Computed values

an O vacancy in amorphous In-Ga-Zn oxide (In:Ga:Zn = 3:2:1), 174-atom sample no. 1 by HISS + transition-state theory with r2SCAN prefactors (remark: a learned potential made the glass; not checked against measurements) → log10 of the defect diffusion coefficient in cm²/s at 100 °C, with the Fermi level at the CBM and trapping at charge 0 -24.1, log10 of the defect diffusion coefficient in cm²/s at 200 °C, with the Fermi level at the CBM and trapping at charge 0 -19.1, log10 of the defect diffusion coefficient in cm²/s at 300 °C, with the Fermi level at the CBM and trapping at charge 0 -15.9, log10 of the defect diffusion coefficient in cm²/s at 400 °C, with the Fermi level at the CBM and trapping at charge 0 -13.6
amorphous Ga-Zn-O with Ga:Zn = 1:1, Zn atom (bonded to 4 O at 1.96 to 2.12 Å), defect-free quenched configuration #8 by r2SCAN meta-GGA (remark: such values missed their lab check; a learned potential made the glass) → QCC C_Q for Zn-67 -17.8 MHz, EFG asymmetry parameter η 0.85
bare β-Si3N4 (0001) surface, As atom (in AsH; bonded to H, and to N and Si of the surface) of reacted AsH3 (split into AsH (on N and Si), H (on Si) and H (on N)), coverage 0.67 × 10¹⁴ cm⁻² by HSE06 ΔSCF on r2SCAN+rVV10 geometries (remark: not checked against measurements; the surface is metastable, as it has a lower form; other products may be lower) → As 3d5/2 binding energy shift relative to As bonded to 3 H in gas-phase AsH3 -1.16 eV
aqueous oxidation of the Ge-Ge bond of GeH3-GeH3 (a cluster model of germanium) by H2O2 with HCl, concerted oxidation pathway, 3 extra explicit waters, 1 mol L⁻¹ pre-associated etchant by ωB97M-V/C-PCM//B3LYP-D4 (remark: this method missed its lab check; probably too high, as this functional overestimates saddles with a long O-O bond) → activation Gibbs energy ΔG‡ with respect to separated reactants, 2 Ge–O bonds forming as Ge–Ge and O–O bonds break, with H transfer, 25 °C 151.8 kJ mol⁻¹
substrate-free 1L-SnO with one adsorbed O atom by HSE06 hybrid DFT (remark: the adatom has sunk in, nearly as a split interstitial; one charge is never the lowest in HSE06 (negative U); such values missed their lab check) → ε(0/−) − E_v 2.86 eV, E_c − ε(0/−) 1.13 eV, position of the 0/-1 defect transition level relative to E_vac -3.24 eV
4H-silicon carbide, antisite C on the Si sublattice paired with Mg incorporated on the Si sublattice, 4H polytype, charge +1, spin 3/2, on the hexagonal site of Si and the quasi-cubic site of Si, about Cs symmetry, nucleus: Si with 4 C at 1.85 to 1.89 Å, 4.48 Å from the atom with the most spin, mean of 2 alike by r2SCAN on HSE06 geometries → spin-up minus spin-down electron count in the atom's Voronoi cell 0.003 electrons
gas-phase dissociative electron attachment e⁻ + Sb(SMe)3 → Sb(SMe)2 + SMe⁻ by B2GP-PLYP-D3(BJ)//ωB97X-D3(BJ) (remark: not checked against measurements) → E_th (thermochemical, 0 K) 0.73 eV
(101) surface of α-cristobalite SiO2 with a single-silanol density of 4.9 nm⁻², C atom (bonded to 2 N and C; one of 2 alike) of intact adsorbed bis(N,N'-diisopropylacetamidinato)magnesium, coverage 0.61 × 10¹⁴ cm⁻² by r2SCAN+rVV10 (remark: at best metastable, as a reacted form is lower) → shortest C–N bond 1.31 angstrom, largest bonded C–N distance 1.36 angstrom, C–C bond length 1.51 angstrom, vertical position with respect to the top non-H surface atom prior to adsorption 2.6 angstrom
ferroelectric orthorhombic hafnia, La incorporated on the Hf sublattice paired with Y incorporated on the Hf sublattice, charge -1, spin 1/2, about C1 symmetry, nucleus: Hf with 7 O at 2.03 to 2.27 Å, 2.06 Å from the atom with the most spin by DD-PBE0 on HSE06 geometries (remark: this charge is never the stable one; the electron may be partly the host's own; the isotropic part lacks core polarization) → isotropic component of the ¹⁷⁷Hf hyperfine tensor -24.4 MHz, axial part (A∥ − A_iso)/2 of the ¹⁷⁷Hf hyperfine tensor -0.73 MHz
amorphous In-Zn-O with In:Zn = 1:2, O atom (bonded to 4 Zn; 2.72 Å from the defect) at interstitial H (charge -1; as H on metal; nearest metals Zn at 1.7 Å, Zn at 1.7 Å, Zn at 2.6 Å, Zn at 2.7 Å and Zn at 2.9 Å) by r2SCAN meta-GGA (remark: such values missed their lab check; a learned potential made the glass; usually not the lowest form at this charge; includes a lasting rearrangement of the glass) → NQCC C_Q for ¹⁷O 2.75 MHz, EFG asymmetry parameter η 0.08
vitreous LaAlO3, reaction Al-O + H2 → Al-H + H-O of one molecule with one Al-O bond, one site chosen for a low-lying TS, bond length 1.76 Å, attacked Al neighbors: 4 O, leaving O neighbors: 1 Al + 3 La, angles to the bond: 84°, 123°, 131° by PBE0-D3(BJ) on r2SCAN+rVV10 geometries (remark: a learned potential made the glass; the attacked bond doesn't fully break) → theoretical supercell band gap at Γ in the product state 5.74 eV
wurtzite aluminum nitride, Hf incorporated on the Al sublattice paired with Sc incorporated on the Al sublattice, charge state -1, S = 1, approximately Cs symmetry by PBEsol on HSE06 geometries → total spin population on the Al atoms 0.38 electrons, total spin population on the Hf atoms 0.61 electrons, total spin population on the N atoms 0.49 electrons, total spin population on the Sc atoms 0.53 electrons
wurtzite zinc(II) oxide, Cu incorporated on the Zn sublattice paired with In incorporated on the Zn sublattice, charge +1, spin 1/2, about C1 symmetry, nucleus: O with 4 Zn at 1.96 to 1.97 Å, 5.03 Å from the atom with the most spin by HSE06 hybrid DFT → ¹⁷O A_iso -1.19 MHz, anisotropic ¹⁷O hyperfine coupling constant b (A∥ = a + 2b) -0.52 MHz, ¹⁷O NQCC -0.41 MHz, EFG asymmetry parameter η 0.15, spin-up minus spin-down electron count in the atom's Voronoi cell 0.003 electrons, local p-channel spin population (PAW-sphere projection) 0.002 electrons
HfSiO4 in I41/amd, Y on Hf's site next to a vacancy of O, charge 0, spin 1/2, about Cs symmetry, nucleus: O with 1 Si at 1.62 Å and 2 Hf at 2.13 to 2.29 Å, 1.62 Å from the atom with the most spin, mean of 2 alike by HSE06 hybrid DFT (remark: this charge is never the stable one) → smallest-magnitude principal value of the ¹⁷O hyperfine tensor -21.5 MHz, intermediate-magnitude principal value of the ¹⁷O hyperfine tensor -22.1 MHz, ¹⁷O A-tensor eigenvalue of largest magnitude -51.0 MHz, core-polarization contribution to the ¹⁷O isotropic hyperfine coupling constant 7.45 MHz
LuAlSi in Cmcm, averaged over orientations, single crystal with fully diffuse surfaces by r2SCAN + a Boltzmann size-effect model (remark: not checked against measurements; its bulk resistivity comes from a calculation that missed its lab check) → electrical resistivity at T = 295 K for a square cross-section interconnect line with 5 nm width 60.6 micro-ohm cm, electrical resistivity at T = 295 K for a square cross-section interconnect line with 10 nm width 38.5 micro-ohm cm, electrical resistivity at T = 295 K for a square cross-section interconnect line with 20 nm width 27.3 micro-ohm cm, electrical resistivity at T = 295 K for a square cross-section interconnect line with 50 nm width 20.6 micro-ohm cm
conversion of HOCl and GeH2(OH)(GeH3) to HCl and GeH2(OH)(OGeH3) in an aqueous medium, pure water as a continuum only, non-dissociated solutes at 1 mol/L by ωB97M-V/C-PCM//B3LYP-D4 (remark: checked against only a few measurements) → ΔG at 25 °C -285.5 kJ mol⁻¹
MgAl2O4 spinel in Fd-3m, Re on Al's site by r2SCAN with HSE06 band edges (remark: a charge may not be stable; the carriers may be the host's own) → highest thermodynamically stable charge state 4 e
HfO2 (polar orthorhombic, No. 29) doped with Mg and Nb on 3.12% and 6.25% of the cation sites respectively, at zero stress, single quasirandom Hf29Nb2MgO64 supercell without domain walls, tensor axes: 1 long axis, 3 along P (P = 0 in fluorite) by HSE06 hybrid DFT (remark: not checked against measurements) → second-order elastic constant C11 352 GPa, second-order elastic constant C22 411 GPa, second-order elastic constant C33 405 GPa, second-order elastic constant C23 128 GPa, second-order elastic constant C13 95 GPa, second-order elastic constant C12 131 GPa
elementary step C2H2* + * → CHC* + H* on Ni2Al3(10-11) with Al termination by r2SCAN+rVV10//rev-vdW-DF2 (remark: the same calculation in rev-vdW-DF2 missed its lab check) → reaction barrier measured from the adsorbed reactant 1.61 eV, apparent activation energy relative to the gas-phase reactant -1.48 eV
rutile TiO2 supercell of 12 formula units containing 1 titanium vacancy and 4 V substituting for Ti, space group P1, lowest-energy configuration sampled, fully relaxed at zero pressure, a ≤ b in the parent rutile frame by PBEsol on r2SCAN+rVV10 geometries (remark: not checked against measurements) → average Born effective charge of Ti along the a axis 5.88 e, site-averaged b-axis Born effective charge of titanium 5.94 e, mean titanium Born dynamical charge along c 7.52 e, average Born effective charge of V along the a axis 6.09 e, site-averaged b-axis Born effective charge of vanadium 5.86 e, mean vanadium Born dynamical charge along c 5.94 e
the reaction HCO* → CO* + H* on Al/Ru-terminated RuAl(110) by harmonic transition-state theory on optB88-vdW//rev-vdW-DF2 (remark: the same calculation in rev-vdW-DF2 missed its lab check on barriers) → log10(k_f/s⁻¹) at 200 °C 8.3, log10(k_f/s⁻¹) at 300 °C 9.2, log10(k_f/s⁻¹) at 400 °C 9.8, log₁₀(k_−1/s⁻¹), reverse step, per site with θ = 1 for each reacting adsorbate, T = 300 °C -0.4
Zn on Hf's site near the interface of amorphous HfO2 on amorphous InGa3Zn2O8, 1.0 Å into the amorphous HfO2 from interface 1, at a site bonded to 5 O by HSE06 hybrid DFT (remark: one site in one model) → total spin moment in charge state +1 1 μ_B, Zn–O bond length, the shortest bond of the Zn atom, in charge state +1 1.931 angstrom, IAO charge of the Zn atom, charge state +1 1.53 e, Hirshfeld spin on the main spin-bearing atom, O, q = +1 0.51 μ_B
alpha-aluminum oxide, Si incorporated on the Al sublattice paired with a native O interstitial, charge 0, spin 1/2, about C1 symmetry, nucleus: O with 1 Si at 1.70 Å and 3 Al at 1.90 to 2.02 Å, 2.08 Å from the atom with the most spin by PBEsol on HSE06 geometries (remark: this charge is never the stable one) → ¹⁷O A_iso -43.4 MHz, anisotropic ¹⁷O hyperfine coupling constant b (A∥ = a + 2b) -8.62 MHz, ¹⁷O NQCC 2.02 MHz, spin-up minus spin-down electron count in the atom's Voronoi cell 0.051 electrons
an O vacancy holding one H in amorphous Sn-Zn oxide (Sn:Zn = 1:1), mean over sites by HSE06 (relaxed in HSE06) (remark: a learned potential made the glass; not checked against measurements; in r2SCAN it would probably ionise first at some sites) → E_a,min of the single hop from H on metal to hydroxyl, q = +1 0.93 eV